First-principles data

| Formula | Space group | Method | Electron effective mass [m_0] | expt. |
|---|---|---|---|---|
| KLaSe2 | #166 | r2SCAN+rVV10 | 0.65 | - |
| Mg2ScUN4 | #10 | r2SCAN meta-GGA | 7.80 | - |
| C15H18ClNO2 | #2 | r2SCAN+rVV10 | 5.70 | - |
| Mg14FeCrO16 | #47 | r2SCAN+U | 3.50 | - |
| RbGdW2O8 | #15 | r2SCAN meta-GGA | 4.00 | - |
| Rb3YF7 | #8 | r2SCAN meta-GGA | 8.40 | - |
| BTO (BaTiO3) | #194 | r2SCAN meta-GGA | 0.81 | BaTiO3 (P4mm): electron mass 6.5 m_e (n-type) |
| EuHgSnS4 | #40 | r2SCAN+rVV10 | 0.50 | - |